DFT results

formula, space group, method, result
orthorhombic intermetallic Nb2Sn3, No. 64, PET-OMat-S (machine-learned potential), Hill-averaged shear modulus GH 48.29 GPa; VRH-averaged elastic modulus E 125.8 GPa; Poisson's ratio from the Hill-averaged bulk and shear moduli 0.303; vL (polycrystal) 4.553 km s⁻¹; transverse elastic wave velocity in the polycrystal 2.421 km s⁻¹; ΘD (elastic) 288.1 K
rhombohedral intermetallic Co2Pt3Ni2, No. 160, PET-OMat-S (machine-learned potential), Hill-averaged shear modulus GH 87.29 GPa; VRH-averaged elastic modulus E 230.3 GPa; elastic stiffness coefficient c11 373.2 GPa; elastic stiffness coefficient c12 157.4 GPa; elastic stiffness coefficient c13 128.5 GPa; elastic stiffness coefficient c33 341.2 GPa
monoclinic barium strontium platinum telluride (BaSr3Pt4Te4), No. 12, DFT (r2SCAN), Hill-averaged shear modulus GH 26.79 GPa; VRH-averaged elastic modulus E 70.77 GPa; ΔH_mix relative to BaPtTe (P63/mmc) and SrPtTe (P63/mmc) 4.736 meV per atom; Poisson's ratio from the Hill-averaged bulk and shear moduli 0.321; vL (polycrystal) 3.437 km s⁻¹; transverse elastic wave velocity in the polycrystal 1.766 km s⁻¹
monoclinic intermetallic Ag5Cu3, No. 12, MEAM (force field), Hill-averaged shear modulus GH 43.26 GPa; VRH-averaged elastic modulus E 116.3 GPa; Poisson's ratio from the Hill-averaged bulk and shear moduli 0.345; vL (polycrystal) 4.225 km s⁻¹; transverse elastic wave velocity in the polycrystal 2.057 km s⁻¹; ΘD (elastic) 280.1 K
Co2Pd3Ni, P3m1, EAM (force field), Hill-averaged shear modulus GH 54.49 GPa; VRH-averaged elastic modulus E 148.0 GPa; elastic stiffness coefficient c11 260.4 GPa; elastic stiffness coefficient c12 154.5 GPa; elastic stiffness coefficient c13 117.0 GPa; elastic stiffness coefficient c33 266.9 GPa
monoclinic aluminum gallium selenide (AlGaSe3), No. 9, PET-MAD-S 1.6 (machine-learned potential), Hill-averaged shear modulus GH 18.22 GPa; VRH-averaged elastic modulus E 45.09 GPa; largest normal-mode wavenumber at the simulation cell's Brillouin-zone center 422.9 cm⁻¹; ΔH_mix relative to Ga2Se3 (I41md) and Al2Se3 (I41md) 0.894 meV per atom; Poisson's ratio from the Hill-averaged bulk and shear moduli 0.237; vL (polycrystal) 3.649 km s⁻¹
monoclinic intermetallic Ag8InGa2, No. 8, MACE-MPA-0 (machine-learned potential), Hill-averaged shear modulus GH 15.80 GPa; VRH-averaged elastic modulus E 44.17 GPa; largest normal-mode wavenumber at the simulation cell's Brillouin-zone center 137.6 cm⁻¹; ΔH_mix relative to Ag8In3 (C2/m) and Ag8Ga3 (C2/m) 2.212 meV per atom; Poisson's ratio from the Hill-averaged bulk and shear moduli 0.397; vL (polycrystal) 3.156 km s⁻¹
Ag2Hg4InGaSe8, Pm, PET-OMat-S (machine-learned potential), Hill-averaged shear modulus GH 14.49 GPa; VRH-averaged elastic modulus E 39.09 GPa; largest normal-mode wavenumber at the simulation cell's Brillouin-zone center 226.6 cm⁻¹; ΔH_mix relative to AgHg2InSe4 (Ama2) and AgHg2GaSe4 (Ama2) 2.404 meV per atom; Poisson's ratio from the Hill-averaged bulk and shear moduli 0.349; vL (polycrystal) 3.085 km s⁻¹
monoclinic YAgSnPbS4, No. 10, DFT (PBEsol), Hill-averaged shear modulus GH 26.90 GPa; VRH-averaged elastic modulus E 71.51 GPa; largest normal-mode wavenumber at the simulation cell's Brillouin-zone center 288.6 cm⁻¹; Poisson's ratio from the Hill-averaged bulk and shear moduli 0.330; vL (polycrystal) 4.209 km s⁻¹; transverse elastic wave velocity in the polycrystal 2.122 km s⁻¹
NbNi3, P63/mmc, SevenNet-l3i5 (machine-learned potential), Hill-averaged shear modulus GH 40.33 GPa; VRH-averaged elastic modulus E 113.5 GPa; elastic stiffness coefficient c11 262.6 GPa; elastic stiffness coefficient c12 197.8 GPa; elastic stiffness coefficient c13 158.6 GPa; elastic stiffness coefficient c33 288.9 GPa
orthorhombic intermetallic Ta2RuCo3Ni2, No. 65, SevenNet-l3i5 (machine-learned potential), Hill-averaged shear modulus GH 59.59 GPa; VRH-averaged elastic modulus E 165.0 GPa; largest normal-mode wavenumber at the simulation cell's Brillouin-zone center 259.6 cm⁻¹; ΔH_mix relative to Ta2RuCo5 (Cmmm) and Ta2RuNi5 (Cmmm) 13.74 meV per atom; Poisson's ratio from the Hill-averaged bulk and shear moduli 0.385; vL (polycrystal) 5.072 km s⁻¹
tetragonal intermetallic Ti4Ag3, No. 139, EAM (force field), Hill-averaged shear modulus GH 29.90 GPa; VRH-averaged elastic modulus E 81.24 GPa; elastic stiffness coefficient c11 153.4 GPa; elastic stiffness coefficient c12 49.35 GPa; elastic stiffness coefficient c13 84.80 GPa; elastic stiffness coefficient c33 116.7 GPa
triclinic SnGe3STe2Se, No. 1, SevenNet-l3i5 (machine-learned potential), Hill-averaged shear modulus GH 12.33 GPa; VRH-averaged elastic modulus E 32.40 GPa; largest normal-mode wavenumber at the simulation cell's Brillouin-zone center 204.0 cm⁻¹; Poisson's ratio from the Hill-averaged bulk and shear moduli 0.314; vL (polycrystal) 2.906 km s⁻¹; transverse elastic wave velocity in the polycrystal 1.514 km s⁻¹
orthorhombic intermetallic BaEuCu2Ga4, No. 38, MACE-MPA-0 (machine-learned potential), Hill-averaged shear modulus GH 18.19 GPa; VRH-averaged elastic modulus E 47.76 GPa; largest normal-mode wavenumber at the simulation cell's Brillouin-zone center 197.3 cm⁻¹; ΔH_mix relative to BaCuGa2 (Cmcm) and EuCuGa2 (Cmcm) 29.32 meV per atom; Poisson's ratio from the Hill-averaged bulk and shear moduli 0.313; vL (polycrystal) 3.183 km s⁻¹
orthorhombic magnesium cadmium zinc telluride (MgCdZnTe3), No. 44, PET-OMat-S (machine-learned potential), Hill-averaged shear modulus GH 15.12 GPa; VRH-averaged elastic modulus E 39.91 GPa; Poisson's ratio from the Hill-averaged bulk and shear moduli 0.320; vL (polycrystal) 3.432 km s⁻¹; transverse elastic wave velocity in the polycrystal 1.766 km s⁻¹; ΘD (elastic) 182.8 K
tetragonal Zn2PBr, No. 122, DFT (PBEsol), Hill-averaged shear modulus GH 19.25 GPa; VRH-averaged elastic modulus E 51.01 GPa; elastic stiffness coefficient c11 61.08 GPa; elastic stiffness coefficient c12 40.96 GPa; elastic stiffness coefficient c13 40.05 GPa; elastic stiffness coefficient c33 75.10 GPa
Ba3ZnHgP4, Cm, DFT (PBEsol), Hill-averaged shear modulus GH 29.78 GPa; VRH-averaged elastic modulus E 74.89 GPa; largest normal-mode wavenumber at the simulation cell's Brillouin-zone center 414.7 cm⁻¹; ΔH_mix relative to Ba3Zn2P4 (C2/m) and Ba3Hg2P4 (C2/m) 9.820 meV per atom; Poisson's ratio from the Hill-averaged bulk and shear moduli 0.257; vL (polycrystal) 3.991 km s⁻¹
rhombohedral intermetallic RuNiCu2, No. 160, SevenNet-0 (machine-learned potential), Hill-averaged shear modulus GH 37.96 GPa; VRH-averaged elastic modulus E 105.9 GPa; elastic stiffness coefficient c11 234.8 GPa; elastic stiffness coefficient c12 161.6 GPa; elastic stiffness coefficient c13 116.5 GPa; elastic stiffness coefficient c33 261.6 GPa
tetragonal intermetallic Zr2PdAl, No. 123, MACE-MPA-0 (machine-learned potential), Hill-averaged shear modulus GH 34.87 GPa; VRH-averaged elastic modulus E 94.99 GPa; elastic stiffness coefficient c11 134.1 GPa; elastic stiffness coefficient c12 96.19 GPa; elastic stiffness coefficient c13 105.8 GPa; elastic stiffness coefficient c33 158.5 GPa
orthorhombic Li4TeSeO8, No. 17, DFT (PBEsol), Hill-averaged shear modulus GH 43.26 GPa; VRH-averaged elastic modulus E 109.2 GPa; largest normal-mode wavenumber at the simulation cell's Brillouin-zone center 778.6 cm⁻¹; ΔH_mix relative to Li2TeO4 (P4122) and Li2SeO4 (P4122) 6.835 meV per atom; Poisson's ratio from the Hill-averaged bulk and shear moduli 0.262; vL (polycrystal) 5.679 km s⁻¹
orthorhombic nickel palladium germanide (Ni5PdGe3), No. 38, MACE-MPA-0 (machine-learned potential), Hill-averaged shear modulus GH 47.66 GPa; VRH-averaged elastic modulus E 130.2 GPa; largest normal-mode wavenumber at the simulation cell's Brillouin-zone center 268.8 cm⁻¹; ΔH_mix relative to Pd2Ge (P-62m) and Ni2Ge (P-62m) 34.60 meV per atom; Poisson's ratio from the Hill-averaged bulk and shear moduli 0.366; vL (polycrystal) 4.981 km s⁻¹
tetragonal intermetallic Ag3Cu, No. 129, SevenNet-0 (machine-learned potential), Hill-averaged shear modulus GH 17.37 GPa; VRH-averaged elastic modulus E 49.09 GPa; elastic stiffness coefficient c11 115.7 GPa; elastic stiffness coefficient c12 77.47 GPa; elastic stiffness coefficient c13 89.03 GPa; elastic stiffness coefficient c33 104.0 GPa
Zr2SiGeO8, I-4m2, hybrid DFT (HSE06), Hill-averaged shear modulus GH 98.56 GPa; VRH-averaged elastic modulus E 257.4 GPa; elastic stiffness coefficient c11 394.2 GPa; elastic stiffness coefficient c12 76.56 GPa; elastic stiffness coefficient c13 152.1 GPa; elastic stiffness coefficient c33 468.4 GPa
La8Al2Ge, C2/m, PET-OMAD-S (machine-learned potential), Hill-averaged shear modulus GH 14.94 GPa; VRH-averaged elastic modulus E 39.92 GPa; Poisson's ratio from the Hill-averaged bulk and shear moduli 0.336; vL (polycrystal) 3.063 km s⁻¹; transverse elastic wave velocity in the polycrystal 1.522 km s⁻¹; ΘD (elastic) 165.6 K
rhombohedral intermetallic Pt3TiNi2Al9, No. 146, SevenNet-l3i5 (machine-learned potential), Hill-averaged shear modulus GH 37.57 GPa; VRH-averaged elastic modulus E 102.2 GPa; largest normal-mode wavenumber at the simulation cell's Brillouin-zone center 372.6 cm⁻¹; ΔH_mix relative to PtNiAl3 (P3m1) and PtTiAl3 (P3m1) 24.82 meV per atom; Poisson's ratio from the Hill-averaged bulk and shear moduli 0.361; vL (polycrystal) 4.977 km s⁻¹
trigonal scandium indium nitride (ScInN2), No. 156, MACE-MPA-0 (machine-learned potential), Hill-averaged shear modulus GH 44.86 GPa; VRH-averaged elastic modulus E 119.3 GPa; elastic stiffness coefficient c11 195.8 GPa; elastic stiffness coefficient c12 105.1 GPa; elastic stiffness coefficient c13 90.02 GPa; elastic stiffness coefficient c33 124.3 GPa
rhombohedral intermetallic Al2MoW4, No. 166, EAM (force field), Hill-averaged shear modulus GH 86.64 GPa; VRH-averaged elastic modulus E 227.7 GPa; elastic stiffness coefficient c11 329.5 GPa; elastic stiffness coefficient c12 145.3 GPa; elastic stiffness coefficient c13 137.0 GPa; elastic stiffness coefficient c33 336.7 GPa
monoclinic intermetallic Hf2RuAu6, No. 12, PET-OMat-S (machine-learned potential), Hill-averaged shear modulus GH 39.68 GPa; VRH-averaged elastic modulus E 109.3 GPa; Poisson's ratio from the Hill-averaged bulk and shear moduli 0.377; vL (polycrystal) 3.446 km s⁻¹; transverse elastic wave velocity in the polycrystal 1.531 km s⁻¹; ΘD (elastic) 196.7 K
monoclinic Be2Si2AsP3, No. 6, SevenNet-0 (machine-learned potential), Hill-averaged shear modulus GH 23.67 GPa; VRH-averaged elastic modulus E 64.18 GPa; largest normal-mode wavenumber at the simulation cell's Brillouin-zone center 492.8 cm⁻¹; ΔH_mix relative to BeSiP2 (Pmn21) and BeSiAs2 (Pmn21) -13.41 meV per atom; Poisson's ratio from the Hill-averaged bulk and shear moduli 0.356; vL (polycrystal) 6.010 km s⁻¹
hexagonal intermetallic FeZn2Al3Ga3, No. 189, PET-OMat-S (machine-learned potential), Hill-averaged shear modulus GH 15.33 GPa; VRH-averaged elastic modulus E 43.05 GPa; elastic stiffness coefficient c11 132.4 GPa; elastic stiffness coefficient c12 61.92 GPa; elastic stiffness coefficient c13 53.99 GPa; elastic stiffness coefficient c33 85.92 GPa
YScAlN3, Cm, DFT (PBEsol), Hill-averaged shear modulus GH 108.9 GPa; VRH-averaged elastic modulus E 268.3 GPa; ΔH_mix relative to Sc2AlN3 (C2/m) and Y2AlN3 (C2/m) 46.30 meV per atom; Poisson's ratio from the Hill-averaged bulk and shear moduli 0.232; vL (polycrystal) 8.008 km s⁻¹; transverse elastic wave velocity in the polycrystal 4.731 km s⁻¹
monoclinic technetium platinum oxide (TcPtO4), No. 14, SevenNet-0 (machine-learned potential), Hill-averaged shear modulus GH 51.15 GPa; VRH-averaged elastic modulus E 142.1 GPa; largest normal-mode wavenumber at the simulation cell's Brillouin-zone center 582.5 cm⁻¹; Poisson's ratio from the Hill-averaged bulk and shear moduli 0.389; vL (polycrystal) 5.660 km s⁻¹; transverse elastic wave velocity in the polycrystal 2.413 km s⁻¹